Simulation summary

InGaAlAs₃ in P3m1, #156, neutral Va_Al, 24-atom simulation cell
functional: rVV10
computed occupied-unoccupied gap: 0.000 eV

stannite Cu₂CoSnS₄
functional: DFT (PBEsol)
computed occupied-unoccupied gap: 0.072 eV

Nb2AsP in P1, Hf substituting for Nb (site 2 of 4), 1 in 12
functional: AM05
computed occupied-unoccupied gap: 0.000 eV

Sn₃PtSe₈ in P-3m1, #164, neutral Va_Se (site 3 of 4), 36-atom simulation cell
functional: DFT (PBE)
computed occupied-unoccupied gap: 0.000 eV

ordered CoGe₀.₅Si₀.₅ in P2₁, #4, Sb_Si (next to 7 Co, 5 Ge and 1 Si), 25% Sb-doped
functional: DFT (PBEsol)
computed occupied-unoccupied gap: 0.000 eV

In₂NP in R3m, #160, neutral Va_In (next to 4 P), 32-atom simulation cell
functional: DFT-LDA
computed occupied-unoccupied gap: 0.000 eV

GaAlAs2 in P3m1, neutral As vacancy (site 1 of 6), 48-atom cell
functional: DFT (PBE)
remark: doubtful: the moment doesn't fit the electron count, so bands are partly filled on this k-mesh
computed occupied-unoccupied gap: 0.000 eV

4H-Ge in P6₃/mmc, #194, neutral Va_Ge (site 1 of 2), biaxially strained by -3% in the (0001) plane, cell of 32 atoms
functional: DFT (PBEsol)
computed occupied-unoccupied gap: 0.000 eV

ordered In₀.₅Al₀.₅Se₀.₅Te₀.₅ in P3m1, #156, Cd_In (next to 1 Al and 3 Te), on 1 of 8 sublattice sites
functional: hybrid DFT (HSE06)
computed occupied-unoccupied gap: 0.000 eV

MoSeTe in P-6m2, #187, neutral Va_Mo (next to 6 Se), 24-atom simulation cell
functional: DFT-LDA
computed occupied-unoccupied gap: 0.000 eV

ordered Sn₀.₂Si₀.₃Ge₀.₅ in Cm, #8
functional: DFT (PBEsol)
computed occupied-unoccupied gap: 0.198 eV
computed max. energy gap near E_F: 0.203 eV

ZrSnSe₄ in P-3m1, #164, Bi_Sn, on 1 of 4 sublattice sites
functional: PBE+D3(BJ)
remark: doubtful: the moment doesn't fit the electron count, so bands are partly filled on this k-mesh
computed occupied-unoccupied gap: 0.000 eV